Computed values

With DFT (PBE), we obtain for hexagonal ZrO (space group P-62m) a magnetic moment per atom of 0.00 μB/atom.
Calculations on Cs6Na2Sn (space group Fm-3m) with DFT (PBE) yield a density ρ of 2.07 g/cm³, a decomposition energy ΔE_d (compound minus competing phases) of 107 meV/atom, a cohesive energy of the solid of 1.04 eV atom⁻¹ and a density of states at the Fermi level of 0.57 per eV per atom.
Calculations on O6 V1 W2 (space group P4₂/mnm) with r2SCAN+U yield a computed smallest direct band-gap energy E_g,dir of 0.61 eV.
With DFT (PBE), we obtain for Heusler Ru2TiAl (space group Fm-3m) a density ρ of 8.15 g/cm³, a decomposition energy ΔE_d (compound minus competing phases) of -46 meV/atom, a cohesive energy of the solid of 6.30 eV atom⁻¹ and a density of states at the Fermi level of 0.94 per eV per atom.